formula & symmetry & system & theory & remark & result \\
\hline
CoNi & R-3m, No. 166 & Cu incorporated on the Co sublattice, Cu doping level: 5.56% & r2SCAN meta-GGA & - & D(E) averaged from about 0.4 eV below to about 0.4 eV above EF 0.993 states/eV per atom; DOS spin polarization near EF -70.96 %; net μ_spin per cell 43.45 μ_B; largest on-site spin moment 1.932 μ_B \\
PtTeSe4 & P-1, No. 2 & sheet, 1L & TM & doubtful & electron band mass 0.56 m0 \\
A15 Nb3Te & - & In incorporated on the Nb sublattice, site fraction 1/24 & DFT (PBEsol) & - & energy of substitution 2.31 eV \\
Cd3Hg3S4Te2 & P3m1, No. 156 & neutral Hg-site vacancy (site 3 of 3), 48-atom cell, μi = μi(pure element) & r2SCAN meta-GGA & - & ΔEf 0.97 eV \\
Mg5NiO6 & C2/m, No. 12 & neutral O-site vacancy (site 2 of 2), 36-atom supercell & r2SCAN meta-GGA & - & average outward relaxation of the first-neighbor shell around the defect -0.002 Å; largest displacement magnitude among host-lattice atoms 0.216 Å \\
SrNi2Ga2 & - & (101) film, thickness t ≈ 12 Å (ordered-cell indices) & HISS+SOC & - & electron work function 4.17 eV \\
YRhAl4Ge2 & R-3m & Ni substituting for Rh, 1 in 4 & r2SCAN+rVV10 & doubtful & energy of substitution 0.85 eV \\
CoNi5 (11-20) & P-6m2, No. 187 & 6.1 Å thin film & r2SCAN meta-GGA & - & electron work function 4.38 eV \\